Calculated properties

ordered BiSbSe<sub>0.5</sub>Te<sub>2.5</sub> (#6) / PBE+D3(BJ) / mean spacing of neighbouring layers 9.942 Å
GeBi<sub>2</sub>Se<sub>2</sub>Te<sub>2</sub> (#166) / PET-OMat-S (machine-learned potential) (remark: without LO-TO splitting) / highest-frequency Γ mode without LO–TO splitting 165 cm⁻¹